Relaxed structures from a DFT study of Ag on Ge's site at the Lomer edge dislocation in Ge (Fd-3m)

They can include metastable forms and reference structures, such as a clean host or a free molecule. Learned potentials proposed many of the starting structures, and made any amorphous part.

The defect in the dipole's cell (AgGe559, charge -1), relaxed in r2SCAN:
560
Lattice="19.962 -20.1924 -2.0262 19.9653 20.1924 1.9898 0 0 16.0607" pbc="T T T"
Ge 32.692 -6.329 -0.051
Ge 20.05 -18.036 -0.018
Ge 18.167 -16.556 -0.018
Ge 22.154 -16.588 -0.022
Ge 20.493 -12.266 -0.021
Ge 24.506 -12.259 -0.026
Ge 16.585 -12.219 -0.013
Ge 12.654 -12.101 -0.007
Ge 14.659 -10.774 -0.011
Ge 18.557 -10.796 -0.017
Ge 22.503 -10.809 -0.025
Ge 26.573 -10.829 -0.027
Ge 8.65 -6.778 -0.005
Ge 12.642 -6.777 -0.009
Ge 16.517 -6.611 -0.013
Ge 20.393 -6.484 -0.024
Ge 24.437 -6.419 -0.032
Ge 28.593 -6.255 -0.018
Ge 10.645 -5.478 -0.007
Ge 6.787 -5.269 -0.005
Ge 14.505 -5.267 -0.011
Ge 18.35 -5.054 -0.018
Ge 22.334 -5.018 -0.025
Ge 34.843 -4.965 -0.031
Ge 26.413 -4.901 -0.01
Ge 30.694 -4.77 0.016
Ge 9.397 -1.312 -0.008
Ge 11.888 -1.312 -0.009
Ge 5.641 -0.821 -0.004
Ge 15.64 -0.818 -0.016
Ge 1.613 -0.746 -0.002
Ge 19.663 -0.738 -0.021
Ge 23.684 -0.662 -0.031
Ge 37.504 -0.697 -0.034
Ge 27.686 -0.617 -0.034
Ge 33.404 -0.581 -0.014
Ge 26.237 -3.329 1.924
Ag 28.457 -2.037 1.945
Ge 19.689 -19.446 1.99
Ge 22.338 -15.152 1.985
Ge 18.356 -15.136 1.989
Ge 20.394 -13.697 1.986
Ge 24.427 -13.728 1.981
Ge 16.511 -13.594 1.993
Ge 10.645 -9.436 2.002
Ge 14.66 -9.432 1.997
Ge 18.561 -9.398 1.99
Ge 22.509 -9.349 1.98
Ge 26.583 -9.316 1.977
Ge 30.618 -9.316 1.975
Ge 8.634 -8.11 2.003
Ge 12.657 -8.109 1.999
Ge 16.586 -7.983 1.994
Ge 20.489 -7.912 1.985
Ge 24.512 -7.888 1.975
Ge 28.596 -7.796 1.974
Ge 10.646 -4.176 2
Ge 6.876 -3.907 2.002
Ge 14.416 -3.907 1.998
Ge 18.156 -3.639 1.99
Ge 22.125 -3.583 1.98
Ge 35.024 -3.503 1.977
Ge 30.731 -3.19 1.97
Ge 8.875 -2.601 2
Ge 12.415 -2.6 1.999
Ge 5.202 -2.22 2.004
Ge 16.085 -2.215 1.993
Ge 20.026 -2.143 1.989
Ge 24.021 -2.069 1.98
Ge 37.191 -2.121 1.973
Ge 33.057 -2.031 1.978
Ge 8.275 1.976 2.001
Ge 13.008 1.976 1.994
Ge 4.108 2.116 2.005
Ge 17.174 2.118 1.99
Ge 21.189 2.164 1.989
Ge 25.128 2.212 1.997
Ge 36.061 2.209 1.975
Ge 28.82 2.571 2.003
Ge 32.364 2.564 1.989
Ge 10.641 3.247 1.997
Ge 6.304 3.502 2
Ge 14.978 3.5 1.994
Ge 19.09 3.606 1.991
Ge 23.071 3.645 1.99
Ge 26.822 3.885 1.989
Ge 34.367 3.879 1.981
Ge 30.597 4.146 1.99
Ge 8.623 7.842 1.997
Ge 12.672 7.836 1.994
Ge 16.755 7.92 1.992
Ge 20.762 7.923 1.989
Ge 24.668 7.972 1.987
Ge 28.596 8.093 1.988
Ge 10.649 9.35 1.996
Ge 14.691 9.345 1.993
Ge 18.755 9.372 1.991
Ge 22.697 9.394 1.988
Ge 26.593 9.418 1.988
Ge 30.608 9.419 1.985
Ge 24.743 13.579 1.986
Ge 16.846 13.736 1.989
Ge 20.872 13.697 1.989
Ge 22.909 15.132 1.989
Ge 18.936 15.156 1.991
Ge 26.442 -4.855 3.931
Ge 30.695 -4.761 3.936
Ge 27.715 -0.616 3.929
Ge 20.05 -18.036 3.997
Ge 18.168 -16.554 3.996
Ge 22.154 -16.588 3.993
Ge 20.493 -12.265 3.992
Ge 24.507 -12.258 3.987
Ge 16.585 -12.22 4
Ge 12.656 -12.1 4.006
Ge 14.66 -10.774 4.005
Ge 18.557 -10.796 3.997
Ge 22.503 -10.808 3.986
Ge 26.573 -10.828 3.982
Ge 8.651 -6.779 4.011
Ge 12.643 -6.778 4.007
Ge 16.517 -6.614 4.004
Ge 20.397 -6.483 3.991
Ge 24.457 -6.39 3.962
Ge 32.692 -6.324 4
Ge 28.598 -6.247 3.96
Ge 10.646 -5.478 4.008
Ge 6.788 -5.269 4.01
Ge 14.507 -5.268 4.006
Ge 18.352 -5.055 3.998
Ge 22.338 -5.013 3.987
Ge 34.844 -4.964 3.983
Ge 9.398 -1.312 4.007
Ge 11.89 -1.312 4.007
Ge 5.641 -0.821 4.012
Ge 15.643 -0.818 4
Ge 1.613 -0.746 4.014
Ge 19.671 -0.736 3.998
Ge 23.707 -0.656 3.995
Ge 37.502 -0.695 3.98
Ge 33.398 -0.574 3.972
Ge 7.867 0.558 4.009
Ge 13.416 0.56 4.002
Ge 3.766 0.696 4.013
Ge 17.516 0.7 3.999
Ge 21.552 0.76 3.999
Ge 25.599 0.85 4.031
Ge 35.616 0.81 3.982
Ge 29.307 1.247 4
Ge 31.817 1.264 3.986
Ge 10.644 4.785 4.004
Ge 6.438 4.966 4.007
Ge 14.85 4.963 4.001
Ge 18.913 5.039 3.999
Ge 22.885 5.063 3.997
Ge 34.465 5.248 3.985
Ge 26.742 5.252 3.995
Ge 30.604 5.458 3.992
Ge 8.594 6.32 4.004
Ge 12.695 6.317 4.002
Ge 16.825 6.456 4.001
Ge 20.853 6.498 3.997
Ge 24.734 6.601 3.996
Ge 28.608 6.759 3.995
Ge 32.602 6.758 3.99
Ge 14.694 10.846 4.001
Ge 18.759 10.824 3.999
Ge 22.699 10.79 3.995
Ge 26.595 10.759 3.995
Ge 24.672 12.208 3.995
Ge 16.762 12.274 4.001
Ge 20.772 12.27 3.997
Ge 12.694 12.37 4.002
Ge 19.137 16.59 3.999
Ge 23.1 16.55 3.997
Ge 21.228 18.036 3.996
Ge 19.686 -19.445 6.005
Ge 22.338 -15.152 6
Ge 18.357 -15.135 6.003
Ge 20.395 -13.696 5.999
Ge 24.427 -13.728 5.994
Ge 16.512 -13.593 6.007
Ge 10.645 -9.438 6.018
Ge 14.658 -9.437 6.015
Ge 18.56 -9.4 6.004
Ge 22.511 -9.345 5.985
Ge 26.584 -9.315 5.985
Ge 30.614 -9.316 5.986
Ge 8.635 -8.11 6.02
Ge 12.657 -8.11 6.016
Ge 16.584 -7.986 6.012
Ge 20.489 -7.913 5.999
Ge 24.518 -7.883 5.976
Ge 28.594 -7.788 5.969
Ge 10.645 -4.175 6.015
Ge 6.872 -3.906 6.017
Ge 14.419 -3.905 6.013
Ge 18.168 -3.636 6.005
Ge 22.156 -3.583 5.997
Ge 26.293 -3.462 5.987
Ge 34.957 -3.496 5.989
Ge 30.609 -3.235 5.967
Ge 8.873 -2.6 6.015
Ge 12.416 -2.601 6.014
Ge 5.196 -2.22 6.019
Ge 16.092 -2.217 6.007
Ge 20.044 -2.149 6.003
Ge 24.075 -2.096 5.989
Ge 37.154 -2.114 5.987
Ge 32.98 -1.977 5.987
Ge 28.242 -1.905 5.987
Ge 8.276 1.975 6.016
Ge 13.009 1.976 6.01
Ge 4.108 2.116 6.02
Ge 17.176 2.118 6.007
Ge 21.192 2.168 6.005
Ge 25.108 2.241 6.015
Ge 36.062 2.212 5.987
Ge 28.829 2.583 5.997
Ge 32.367 2.57 5.984
Ge 10.641 3.247 6.012
Ge 6.304 3.502 6.014
Ge 14.979 3.501 6.01
Ge 19.09 3.607 6.008
Ge 23.06 3.667 6.019
Ge 26.826 3.889 6.004
Ge 34.369 3.883 5.991
Ge 30.602 4.157 5.999
Ge 8.623 7.843 6.01
Ge 12.672 7.836 6.01
Ge 16.755 7.921 6.009
Ge 20.761 7.924 6.005
Ge 24.667 7.975 6.002
Ge 28.597 8.093 6.001
Ge 14.691 9.346 6.01
Ge 10.65 9.351 6.007
Ge 18.755 9.374 6.007
Ge 22.696 9.396 6.004
Ge 26.594 9.418 6.004
Ge 30.61 9.419 6
Ge 24.744 13.578 6.003
Ge 16.847 13.737 6.013
Ge 20.873 13.697 6.007
Ge 22.91 15.132 6.004
Ge 18.936 15.156 6.006
Ge 20.051 -18.035 8.012
Ge 18.17 -16.552 8.011
Ge 22.154 -16.587 8.007
Ge 20.493 -12.264 8.005
Ge 24.506 -12.258 8
Ge 16.583 -12.222 8.017
Ge 12.652 -12.107 8.031
Ge 14.657 -10.778 8.026
Ge 18.556 -10.797 8.013
Ge 22.504 -10.806 7.997
Ge 26.573 -10.828 7.994
Ge 8.649 -6.778 8.026
Ge 12.641 -6.777 8.022
Ge 16.517 -6.611 8.018
Ge 20.395 -6.485 8.007
Ge 24.433 -6.436 7.995
Ge 28.566 -6.292 7.993
Ge 32.664 -6.308 7.996
Ge 10.644 -5.478 8.023
Ge 6.785 -5.269 8.025
Ge 14.505 -5.268 8.02
Ge 18.352 -5.056 8.012
Ge 22.335 -5.025 8.002
Ge 34.822 -4.957 7.996
Ge 26.404 -4.942 7.986
Ge 30.618 -4.763 7.984
Ge 9.398 -1.311 8.022
Ge 11.89 -1.312 8.022
Ge 5.638 -0.821 8.027
Ge 15.647 -0.819 8.015
Ge 1.608 -0.746 8.028
Ge 19.68 -0.741 8.011
Ge 23.72 -0.691 8.003
Ge 37.496 -0.695 7.995
Ge 27.812 -0.556 8.016
Ge 33.389 -0.561 7.996
Ge 7.866 0.557 8.024
Ge 13.419 0.558 8.017
Ge 3.763 0.696 8.027
Ge 17.522 0.698 8.013
Ge 21.565 0.753 8.007
Ge 25.59 0.834 8.008
Ge 35.616 0.818 7.997
Ge 29.352 1.304 8.012
Ge 31.846 1.3 8.006
Ge 10.643 4.784 8.019
Ge 6.438 4.966 8.021
Ge 14.85 4.963 8.017
Ge 18.914 5.04 8.015
Ge 22.878 5.077 8.02
Ge 34.467 5.25 7.998
Ge 26.745 5.259 8.008
Ge 30.61 5.463 8.007
Ge 8.593 6.32 8.018
Ge 12.694 6.316 8.017
Ge 16.825 6.456 8.018
Ge 20.848 6.507 8.019
Ge 24.734 6.605 8.012
Ge 28.613 6.762 8.011
Ge 32.606 6.763 8.006
Ge 14.697 10.84 8.024
Ge 18.759 10.823 8.017
Ge 22.7 10.789 8.012
Ge 26.597 10.758 8.011
Ge 24.673 12.207 8.011
Ge 16.763 12.271 8.017
Ge 20.773 12.269 8.014
Ge 12.696 12.357 8.021
Ge 19.108 16.592 8.014
Ge 23.089 16.551 8.012
Ge 21.212 18.037 8.011
Ge 19.686 -19.445 10.019
Ge 22.338 -15.151 10.015
Ge 18.357 -15.135 10.02
Ge 20.396 -13.694 10.014
Ge 24.427 -13.726 10.01
Ge 16.512 -13.593 10.027
Ge 10.645 -9.435 10.034
Ge 14.659 -9.432 10.03
Ge 18.558 -9.4 10.02
Ge 22.502 -9.361 10.008
Ge 26.575 -9.33 10.007
Ge 30.61 -9.324 10.005
Ge 8.633 -8.109 10.034
Ge 12.655 -8.109 10.03
Ge 16.584 -7.984 10.026
Ge 20.486 -7.916 10.015
Ge 24.502 -7.91 10.003
Ge 28.586 -7.811 10.004
Ge 10.644 -4.175 10.03
Ge 6.871 -3.906 10.032
Ge 14.419 -3.905 10.028
Ge 18.169 -3.637 10.019
Ge 22.155 -3.594 10.012
Ge 26.275 -3.489 9.999
Ge 34.952 -3.497 10.006
Ge 30.613 -3.242 10.006
Ge 8.872 -2.6 10.03
Ge 12.416 -2.601 10.029
Ge 5.194 -2.22 10.034
Ge 16.094 -2.218 10.023
Ge 20.047 -2.15 10.018
Ge 24.071 -2.105 10.011
Ge 37.15 -2.113 10.002
Ge 28.244 -1.963 10.007
Ge 32.98 -1.972 10.007
Ge 8.275 1.975 10.031
Ge 13.011 1.975 10.024
Ge 4.108 2.116 10.034
Ge 17.179 2.117 10.02
Ge 21.2 2.157 10.016
Ge 25.137 2.225 10.012
Ge 36.064 2.215 10.004
Ge 28.836 2.6 10.015
Ge 32.377 2.587 10.016
Ge 10.641 3.246 10.026
Ge 6.304 3.502 10.029
Ge 14.981 3.499 10.024
Ge 19.097 3.603 10.02
Ge 23.072 3.651 10.019
Ge 26.83 3.897 10.019
Ge 34.38 3.894 10.011
Ge 30.611 4.168 10.021
Ge 8.622 7.841 10.024
Ge 12.669 7.836 10.024
Ge 16.755 7.919 10.027
Ge 20.757 7.931 10.023
Ge 24.67 7.975 10.02
Ge 28.599 8.09 10.02
Ge 14.691 9.342 10.028
Ge 10.645 9.351 10.021
Ge 18.752 9.376 10.025
Ge 22.698 9.395 10.021
Ge 26.597 9.417 10.021
Ge 30.611 9.418 10.018
Ge 24.74 13.58 10.017
Ge 16.832 13.74 10.024
Ge 20.865 13.699 10.021
Ge 22.904 15.132 10.019
Ge 18.924 15.157 10.021
Ge 20.05 -18.036 12.027
Ge 18.169 -16.554 12.028
Ge 22.154 -16.587 12.023
Ge 20.491 -12.268 12.025
Ge 24.506 -12.26 12.02
Ge 16.584 -12.22 12.034
Ge 12.655 -12.1 12.043
Ge 14.659 -10.774 12.037
Ge 18.557 -10.796 12.029
Ge 22.501 -10.813 12.019
Ge 26.573 -10.83 12.019
Ge 8.648 -6.777 12.041
Ge 12.641 -6.776 12.037
Ge 16.516 -6.611 12.032
Ge 20.393 -6.487 12.022
Ge 24.429 -6.443 12.011
Ge 28.564 -6.295 12.015
Ge 32.664 -6.309 12.017
Ge 10.643 -5.477 12.038
Ge 6.785 -5.268 12.04
Ge 14.504 -5.268 12.035
Ge 18.351 -5.056 12.028
Ge 22.334 -5.027 12.021
Ge 34.822 -4.957 12.016
Ge 26.399 -4.949 12.006
Ge 30.616 -4.766 12.024
Ge 9.398 -1.311 12.037
Ge 11.889 -1.311 12.037
Ge 5.638 -0.821 12.042
Ge 15.647 -0.819 12.029
Ge 1.608 -0.746 12.043
Ge 19.679 -0.742 12.026
Ge 23.716 -0.693 12.021
Ge 37.496 -0.695 12.011
Ge 27.808 -0.556 11.998
Ge 33.391 -0.564 12.02
Ge 7.865 0.558 12.039
Ge 13.418 0.559 12.032
Ge 3.763 0.696 12.042
Ge 17.521 0.699 12.027
Ge 21.563 0.753 12.025
Ge 25.587 0.831 12.02
Ge 35.617 0.818 12.012
Ge 29.355 1.299 12.021
Ge 31.85 1.298 12.025
Ge 10.642 4.784 12.033
Ge 6.437 4.966 12.036
Ge 14.849 4.963 12.03
Ge 18.915 5.036 12.026
Ge 22.883 5.07 12.02
Ge 34.467 5.247 12.025
Ge 26.747 5.253 12.029
Ge 30.601 5.447 12.042
Ge 8.592 6.32 12.033
Ge 12.692 6.316 12.031
Ge 16.828 6.451 12.029
Ge 20.851 6.501 12.025
Ge 24.737 6.601 12.029
Ge 28.613 6.758 12.032
Ge 32.601 6.753 12.033
Ge 14.686 10.849 12.032
Ge 18.754 10.826 12.032
Ge 22.698 10.791 12.027
Ge 26.595 10.76 12.027
Ge 24.671 12.208 12.025
Ge 16.755 12.275 12.032
Ge 20.769 12.271 12.028
Ge 12.677 12.371 12.032
Ge 19.104 16.591 12.029
Ge 23.086 16.551 12.027
Ge 21.209 18.037 12.026
Ge 19.69 -19.446 14.035
Ge 22.337 -15.153 14.031
Ge 18.356 -15.136 14.036
Ge 20.394 -13.697 14.033
Ge 24.426 -13.729 14.028
Ge 16.511 -13.594 14.041
Ge 10.645 -9.435 14.048
Ge 14.66 -9.432 14.043
Ge 18.559 -9.399 14.036
Ge 22.504 -9.356 14.027
Ge 26.582 -9.32 14.027
Ge 30.614 -9.32 14.023
Ge 8.633 -8.109 14.049
Ge 12.656 -8.109 14.045
Ge 16.585 -7.983 14.04
Ge 20.487 -7.915 14.031
Ge 24.507 -7.901 14.025
Ge 28.593 -7.794 14.038
Ge 10.644 -4.175 14.046
Ge 6.871 -3.906 14.047
Ge 14.418 -3.905 14.042
Ge 18.166 -3.637 14.034
Ge 22.151 -3.587 14.026
Ge 26.276 -3.488 14.008
Ge 34.957 -3.497 14.025
Ge 30.613 -3.247 14.048
Ge 8.872 -2.6 14.045
Ge 12.415 -2.601 14.044
Ge 5.195 -2.219 14.049
Ge 16.091 -2.216 14.038
Ge 20.041 -2.148 14.035
Ge 24.07 -2.099 14.034
Ge 37.154 -2.114 14.018
Ge 32.981 -1.978 14.027
Ge 28.233 -1.942 14.011
Ge 8.275 1.975 14.046
Ge 13.008 1.975 14.039
Ge 4.108 2.116 14.05
Ge 17.174 2.118 14.034
Ge 21.187 2.166 14.028
Ge 25.117 2.235 14.015
Ge 36.062 2.21 14.023
Ge 28.821 2.55 14.048
Ge 10.64 3.247 14.041
Ge 6.304 3.502 14.045
Ge 14.977 3.5 14.038
Ge 19.088 3.607 14.034
Ge 23.06 3.658 14.026
Ge 26.833 3.883 14.042
Ge 34.369 3.881 14.033
Ge 8.622 7.839 14.042
Ge 12.67 7.835 14.039
Ge 16.756 7.916 14.035
Ge 20.762 7.922 14.034
Ge 24.668 7.974 14.035
Ge 28.597 8.094 14.036
Ge 10.646 9.348 14.042
Ge 14.692 9.339 14.034
Ge 18.755 9.371 14.036
Ge 22.697 9.394 14.033
Ge 26.594 9.418 14.034
Ge 30.609 9.419 14.032
Ge 24.739 13.58 14.032
Ge 16.831 13.74 14.039
Ge 20.865 13.698 14.036
Ge 22.903 15.132 14.034
Ge 18.924 15.157 14.036
Ge 32.368 2.562 14.053
Ge 30.595 4.137 14.057
Ge 13.415 0.56 16.047
Ge 17.512 0.701 16.042
Ge 21.539 0.763 16.035
Ge 25.571 0.848 16.019
Ge 35.618 0.809 16.029
Ge 10.643 4.784 16.049
Ge 14.85 4.963 16.046
Ge 18.912 5.038 16.043
Ge 22.886 5.061 16.042
Ge 34.466 5.248 16.038
Ge 26.743 5.251 16.045
Ge 30.602 5.457 16.049
Ge 12.694 6.316 16.047
Ge 16.825 6.455 16.045
Ge 20.853 6.497 16.043
Ge 24.734 6.6 16.04
Ge 28.608 6.76 16.043
Ge 32.602 6.756 16.039
Ge 14.699 10.837 16.038
Ge 18.76 10.822 16.043
Ge 22.7 10.789 16.04
Ge 26.595 10.759 16.041
Ge 24.672 12.207 16.04
Ge 16.763 12.27 16.044
Ge 20.773 12.269 16.042
Ge 12.697 12.352 16.041
Ge 19.109 16.591 16.045
Ge 23.089 16.551 16.042
Ge 21.212 18.037 16.041
Ge 7.867 0.558 16.054
Ge 3.766 0.696 16.057
Ge 29.309 1.23 16.081
Ge 31.826 1.257 16.055
Ge 6.438 4.966 16.053
Ge 8.593 6.32 16.051
